Simulation summary

When a lone Pt adatom on bare wurtzite ZnO(10-10) is calculated with transition-state theory on r2SCAN+rVV10 (remark: this method missed its lab check on barriers; the adatom is metastable, as it's lower once it enters or rearranges the surface; the program warned about an electronic state), the per-path rate constant for hopping in the direction with the second-lowest barrier at 25 °C is 7.4e-11 s⁻¹, the per-path rate constant for hopping in the direction with the second-lowest barrier at 100 °C is 2.5e-06 s⁻¹, the per-path rate constant for hopping in the direction with the second-lowest barrier at 250 °C is 0.35 s⁻¹ and the per-path rate constant for hopping in the direction with the second-lowest barrier at 400 °C is 260 s⁻¹.
When Fe_1 on W(211) is calculated with transition-state theory on RPBE with PBEsol's prefactor (remark: the same calculation in r2SCAN+rVV10 missed its lab check on barriers), the per-path rate constant for hopping in the direction with the second-lowest barrier at 25 °C is 3.9e-12 s⁻¹, the per-path rate constant for hopping in the direction with the second-lowest barrier at 100 °C is 2.5e-07 s⁻¹, the per-path rate constant for hopping in the direction with the second-lowest barrier at 250 °C is 0.075 s⁻¹ and the per-path rate constant for hopping in the direction with the second-lowest barrier at 400 °C is 82 s⁻¹.